First-principles data

* Ni7Sn in #225: GAM calculated energy band gap 0.00 eV
* ScNbF8 in Amm2: HSE calculated energy band gap 6.14 eV
* Hf2WS2Se4 in #156, -1.2% uniaxial deformation along [1-100]: HSE calculated energy band gap 0.17 eV
* Cu2CoSnS4 in #42: MS2 calculated energy band gap 0.58 eV
* cubic KMnCl3, (111) plane strained biaxially by -3%, remaining dimensions unchanged: evGW@r2SCAN calculated energy band gap 7.15 eV
* Ti6ZnGa in #200: DFT-LDA calculated energy band gap 0.00 eV
* MoW3Te8 in Imm2, -2% biaxial strain in the (010) plane: r2SCAN+rVV10 calculated energy band gap 0.86 eV
* SbGaO2Se in P4mm: r²SCAN calculated energy band gap 1.05 eV